First-principles data

formula; symmetry; method; orientationally averaged effective hole mass (harmonic average) [mₑ]
LiKHgTe (lithium potassium mercury telluride); F4̄3m; mBJ; 0.441